Calculated properties

formula  space group  method  result
trigonal TiHf2O6  P-3m1, #164  r²SCAN+D3(BJ)  mass per unit volume 7.026 g/cm^3; nearest-neighbor distance averaged over all atoms 2.057 Å; lattice constant a 3.153 Å; cell length c 13.75 Å; average of the 3 shortest interatomic distances from the O site 2.057 Å
trigonal Al2B  P-3m1, #164  r²SCAN+D3(BJ)  mass per unit volume 2.580 g/cm^3; nearest-neighbor distance averaged over all atoms 2.169 Å; lattice constant a 3.352 Å; cell length c 4.283 Å; average of the 6 shortest interatomic distances from the B site 2.169 Å
orthorhombic AuSi2P3  Imm2, #44  r²SCAN  mass per unit volume 5.016 g/cm^3; nearest-neighbor distance averaged over all atoms 2.260 Å; lattice constant a 3.738 Å; unit-cell parameter b 11.24 Å; cell length c 5.455 Å; average of the 4 shortest interatomic distances from the Au site 2.419 Å
monoclinic Ga5Al3P3As4Sb  Pm, #6  HSE06  mass per unit volume 4.318 g/cm^3; nearest-neighbor distance averaged over all atoms 2.413 Å; lattice constant a 6.935 Å; unit-cell parameter b 4.003 Å; cell length c 13.28 Å; angle between the a and c axes of the conventional cell 100.1 degrees
trigonal In3Ba3Ge2SbO14  P321, #150  r²SCAN  mass per unit volume 5.616 g/cm^3; nearest-neighbor distance averaged over all atoms 1.983 Å; lattice constant a 8.827 Å; cell length c 5.466 Å; average of the 4 shortest interatomic distances from the In site 2.057 Å
orthorhombic AlIn3P3As  Amm2, #38  r²SCAN  mass per unit volume 4.482 g/cm^3; nearest-neighbor distance averaged over all atoms 2.472 Å; lattice constant a 4.140 Å; unit-cell parameter b 8.256 Å; cell length c 11.69 Å; average of the 4 shortest interatomic distances from the Al site 2.442 Å
orthorhombic ZrAg2Cs2S4  C222, #21  r²SCAN  mass per unit volume 4.376 g/cm^3; nearest-neighbor distance averaged over all atoms 2.731 Å; lattice constant a 6.163 Å; unit-cell parameter b 14.04 Å; cell length c 6.148 Å; mean interatomic distance between cesium and its 18 nearest neighbouring atoms 4.009 Å
cubic TiKFrCl6  F-43m, #216  r²SCAN  mass per unit volume 3.258 g/cm^3; nearest-neighbor distance averaged over all atoms 2.635 Å; lattice constant a 10.21 Å; average of the 12 shortest interatomic distances from the K site 3.617 Å